Simulation summary

Compound & Space group & Case & Theory & Remark & Result \\
\hline
RuRh & P-3m1 & +1% uniaxial strain along [11-20] & r2SCAN & - & mean transverse normal strain -0.255 % \\
MoMnIrGe & #216 & -2% [001] uniaxial strain & LDA & - & net spin moment 0.54 μ_B/atom \\
Ti$_2$Nb$_2$RuAl$_7$ & #44 & - & TASK & - & computed band gap E$_g$ 0.00 eV \\
Y$_2$C$_3$N$_6$ & #12 & +1% [010] uniaxial strain & SevenNet-l3i5 (machine-learned potential) & - & strain-induced change in total energy 0.360 meV per atom; stress along the uniaxial loading direction (positive for tension) 0.875 GPa \\
Ba5Mg & P4/mmm & - & r2SCAN & - & v$_t$ (polycrystal) 1.183 km s⁻¹; θ$_D$^el 100.8 K \\
In2CdTe2 & P21/m & - & PET-OMAD-S (machine-learned potential) & without LO-TO splitting & highest optical phonon frequency at Γ 138 cm⁻¹ \\
Pd$_2$Al & #140 & - & PBEsol+SOC & - & electronic density of states near the Fermi level (within about 0.2 eV) 0.368 states/eV per atom \\
Cd2BeS2Se & Imm2 & - & PBEsol & without LO-TO splitting & highest optical phonon frequency at Γ 550 cm⁻¹ \\
Fr3CuAg2P2 & C2/m & - & PET-MAD-S 1.6 (machine-learned potential) & - & lowest Γ-point phonon frequency excluding acoustic modes (imaginary reported as negative) 29.81 cm⁻¹ \\
LiNiC$_2$O$_6$ & #148 & - & WC & doubtful: it includes the strain energy of another functional's geometry & formation energy -1.37 eV/atom \\
NbSn$_3$Se$_8$ & #156 & - & HSE06 & - & computed band gap E$_g$ 0.00 eV \\
Zn3Se2Te & P3m1 & - & HSE06 & - & computed band gap E$_g$ 1.46 eV \\
UAsTe & P4/nmm & +3% biaxial strain in the (001) plane & r2SCAN & doubtful & lowest Γ-point phonon frequency excluding acoustic modes (imaginary reported as negative) 46.95 cm⁻¹ \\
Cr$_4$WC$_4$N & #166 & - & TM & - & computed band gap E$_g$ 0.00 eV \\
NiCo$_5$Ge$_3$ & #193 & at 6 GPa & r2SCAN & doubtful & atomic volume 11.1 A^3/atom \\
YCuO$_3$ & #167 & - & r2SCAN+rVV10 & - & electronic density of states near the Fermi level (within about 0.2 eV) 0.229 states/eV per atom \\